Simulation summary

With DFT-LDA, we obtain for As7 In8 Sb1 [P-4m2] a computed band gap of 0.00 eV. With DFT-LDA, we obtain for SnSi3 [P-4m2] (+3% uniaxial strain along [100]) (remark: doubtful: the gap is so narrow that the bands may be crossed or inverted) a computed band gap of 0.05 eV.